formula	case	functional	remark	shortest bond from adsorbate C to surface W [angstrom]
thiophene adsorbed on bare W(110)	coverage 0.88 per nm², intact	vdW-DF2	at best metastable, as a reacted form is lower in r2SCAN+rVV10	2.25